PET-MAD-S 1.6 (machine-learned potential) gives Al substituting for Hg in ZnHgSSe (Pmm2) (1 in 8) a substitution energy of -1.8 eV. PBE predicts that the (110) facet of Ta2NbRu3 (P4/mmm) (thickness t = 8.6 Å) has a density of states within about 0.2 eV of the Fermi level of 0.624 states/eV per atom. PBE predicts that the (100) facet of Sc5AlN6 (C2/m) (thickness t = 20.1 Å) has a surface energy of 1.0 J/m². MACE-MPA-0 (machine-learned potential) predicts that spinel Ni2GeO4 has a volume of 10 Å³ per atom. r2SCAN predicts that the (001) facet of GeSiO4 (C2) (thickness t = 12.7 Å) has a surface energy of 1.4 J/m². PBE+D3(BJ) predicts that S_{Te} (next to 3 Pd) in PdPtTe2 (R3m) (sublattice concentration 1/14) has a lattice constant a of 3.960 Å, a lattice constant c of 19.29 Å, a mean distance from the doped site to its 3 nearest neighbours of 2.371 Å and a change in volume per atom of -1.748 %. PET-MAD-S 1.6 (machine-learned potential) gives the (100) surface of Co2NiSi6 (I4/mmm) (5.6 Å film) a surface energy of 1.8 J/m². PET-MAD-S 1.6 (machine-learned potential) gives a sheet of InGa3S4 a formation energy of -0.7 eV per atom. PBE gives Pb_{In} in L21 ScCu2In (sublattice concentration 1/8) (remark: doubtful) a substitution energy of 0.6 eV. PBE gives an ultrathin sheet of MoSeTe (P63mc) (thickness 1 layer) (remark: doubtful) an ionization energy of 4.7 eV. LDA predicts that a neutral S vacancy (next to 2 Mg and 4 Pb) in Mg2Pb2SSe3 (P1) (32-atom cell, from the pure elements) (remark: doubtful: it includes the strain energy of another functional's geometry) has a formation energy of 2.9 eV. PBE+D4 predicts that BiSbO4 (Cmmm) has a calculated smallest direct gap of 1.664 eV. HSE06@PBE predicts that the (100) facet of InGa2PAs2 (I-4m2) (thickness t = 8.1 Å) has a calculated band gap of 1.5 eV. PET-MAD-S 1.6 (machine-learned potential) predicts that LiAgCl2 (Pmmn) has an elastic Debye temperature of 234.7 K. PBEsol gives the (101) surface of Ce2BiO2 (I4/mmm) (7.6 Å film) a surface energy of 1.0 J/m². PBEsol gives the (010) surface of Bi2Sb2SeTe5 (Cm) (6.4 Å film) a work function of 4.6 eV. r²SCAN+D3(BJ) gives Bi3SbTe6 (R3m) a lattice constant a of 4.365 Å and a lattice constant c of 62.55 Å. PET-OMAD-S (machine-learned potential) predicts that Al5GaSb2As4 (P3m1) has a bulk modulus of 60 GPa. r2SCAN predicts that the (11-20) surface of wurtzite InN (P63mc) (9.0 Å film) has a calculated band gap of 0.6 eV. In the lab, bulk InN (P63mc) shows a band gap of 0.7 eV (300 K, direct). PBEsol predicts that CoCu4 (C2/m) has a formation energy of 0.1 eV per atom. MACE-MPA-0 (machine-learned potential) predicts that Ge2NPO (Cc) has a lowest optical phonon at the zone centre (negative if imaginary) of 88.18 cm⁻¹. r2SCAN predicts that L10 PdAu (remark: doubtful) has a density of states within about 0.2 eV of the Fermi level of 0.541 states/eV per atom. SevenNet-l3i5 (machine-learned potential) gives Mg2Zn2SiGeO8 (Imm2) a formation energy of -2.1 eV per atom. PBE0@PBE gives a thin (110)-oriented layer of AlAs (~14 Å thick) an electron affinity of 4.0 eV. PET-OMat-S (machine-learned potential) gives the (100) surface of CoFe (Cmmm) (9.7 Å film) a surface energy of 2.7 J/m². r2SCAN gives Sc_{Ca} in CaFCl (P63/mmc) (sublattice concentration 1/8) a lattice constant a of 3.875 Å, a lattice constant c of 8.310 Å, a mean distance from the doped site to its 3 nearest neighbours of 2.125 Å and a change in volume per atom of -0.288 %. HSE06@PBE gives an ultrathin sheet of BiSbSeS2 an ionization energy of 6.1 eV. WC predicts that the (110) facet of B1 ZrN (thickness t = 6.4 Å) (remark: doubtful: it includes the strain energy of another functional's geometry) has a surface energy of 2.9 J/m². r2SCAN predicts that an ultrathin sheet of Hf2ZrS3Se3 has an ionization energy of 6.1 eV. PBEsol gives Fe3Ag (Pm-3m) a density of 9.087 g/cm³, a mean distance to the nearest neighbour of 2.611 Å, a lattice constant a of 3.692 Å, a mean distance from Ag to its 12 nearest neighbours of 2.611 Å and a mean distance from Fe to its 12 nearest neighbours of 2.611 Å. PET-OMAD-S+D3(BJ) (machine-learned potential) gives B4As3N (P-43m) a transverse speed of sound in a polycrystal of 5.066 km/s and an elastic Debye temperature of 743.6 K. PBE predicts that Ge_{Ga} in GaAl4N5 (R3m) (sublattice concentration 1/4) has a calculated widest gap near the Fermi level of 3.284 eV and a calculated gap between filled and empty levels of 0.000 eV.